Computed values

Mo2Se3Te in P-6m2
functional: rVV10
volume: 22.6 Å³/atom

monoclinic niobium vanadium sulfide NbV3S10 in Pm, #6
functional: r2SCAN
remark: doubtful: it includes the strain energy of another functional's geometry
formation energy: -0.72 eV/atom

rhombohedral silver nickel arsenide Ag2Ni3As in R-3m, #166
functional: MACE-MPA-0 (machine-learned potential)
shear modulus (Hill average): 45.08 GPa
Young's modulus (Hill average): 120.2 GPa
elastic constant C11: 166.3 GPa
elastic constant C12: 88.36 GPa
elastic constant C13: 87.71 GPa
elastic constant C33: 231.2 GPa

tetragonal intermetallic Ti2W in I4/mmm, #139, (001)-plane biaxial strain: +3%
functional: r2SCAN+SOC
volume: 16.7 Å³/atom